Computed values

* Ag2ZnSnS4 (space group I-4): HSE06 with spin-orbit coupling offset of the lowest direct bandgap above the fundamental bandgap (HSE06 hybrid functional with spin–orbit interaction) 0.00 eV, HSE06 band gap reduction due to spin-orbit coupling 0.01 eV
* ScLaSe3 (space group Pnma, no. 62): HSE06 with spin-orbit coupling offset of the lowest direct bandgap above the fundamental bandgap (HSE06 hybrid functional with spin–orbit interaction) 0.00 eV, HSE06 band gap reduction due to spin-orbit coupling 0.12 eV
* HfBrCl2 (space group Amm2, no. 38): HSE06 with spin-orbit coupling offset of the lowest direct bandgap above the fundamental bandgap (HSE06 hybrid functional with spin–orbit interaction) 0.10 eV, HSE06 band gap reduction due to spin-orbit coupling 0.00 eV
* BaCuSb (space group P63/mmc): HSE06 with spin-orbit coupling offset of the lowest direct bandgap above the fundamental bandgap (HSE06 hybrid functional with spin–orbit interaction) 0.42 eV, HSE06 band gap reduction due to spin-orbit coupling 0.17 eV
* HgP2 (space group Pna21): HSE06 with spin-orbit coupling offset of the lowest direct bandgap above the fundamental bandgap (HSE06 hybrid functional with spin–orbit interaction) 0.16 eV, HSE06 band gap reduction due to spin-orbit coupling 0.05 eV
* LiAuS (space group Cmme): HSE06 with spin-orbit coupling offset of the lowest direct bandgap above the fundamental bandgap (HSE06 hybrid functional with spin–orbit interaction) 0.65 eV, HSE06 band gap reduction due to spin-orbit coupling 0.15 eV
* ScCuS2 (space group P3m1, no. 156): HSE06 with spin-orbit coupling offset of the lowest direct bandgap above the fundamental bandgap (HSE06 hybrid functional with spin–orbit interaction) 0.79 eV, HSE06 band gap reduction due to spin-orbit coupling 0.00 eV
* Au3Cs3Sb2 (space group Cmcm, no. 63): HSE06 with spin-orbit coupling offset of the lowest direct bandgap above the fundamental bandgap (HSE06 hybrid functional with spin–orbit interaction) 0.01 eV, HSE06 band gap reduction due to spin-orbit coupling 0.01 eV